Computed values

Task: estimate the PBEsol result for InCuAu2 (P3m1).
Answer: resistivity times mean free path, ρλ (in the basal plane) 12.27 10⁻¹⁶ Ω m² and resistivity times mean free path, ρλ (along c) 13.03 10⁻¹⁶ Ω m²

Task: estimate the PBEsol result for Ga3Zr (I4/mmm).
Answer: resistivity times mean free path, ρλ (in the basal plane) 14.83 10⁻¹⁶ Ω m² and resistivity times mean free path, ρλ (along c) 16.34 10⁻¹⁶ Ω m²